Calculated properties

Q: What does PBE+D3(BJ) give for ReMoS4 (Pm)?
A: The formation enthalpy is -0.71 eV/atom.

Q: What does PET-OMAD-S (machine-learned potential) give for GaSc2AlB2N6 (Cm)?
A: The shear modulus (VRH average) is 74.73 GPa, the Young's modulus (Voigt–Reuss–Hill average) is 194.9 GPa, the Γ-point frequency of the computational cell's topmost phonon branch is 1279 cm-1, the Poisson's ratio (Voigt–Reuss–Hill average) is 0.304, the vL (polycrystal) is 8.180 km/s and the S-wave velocity of the polycrystalline material is 4.338 km/s.

Q: What does GGA-PBEsol give for cupric oxide (P42/mmc)?
A: The density of states within about 0.2 eV of the Fermi energy is 0.561 states/eV per atom and the mean magnitude of the group velocity on the Fermi surface is 2.953 10⁵ m/s.

Q: What does DFT-LDA give for a neutral As-site vacancy in AlGa3P3As (R3m) (32-site supercell, all Δμ = 0 relative to the elemental phases) (remark: doubtful: it includes the strain energy of another functional's geometry)?
A: The energy of formation is 3.59 eV.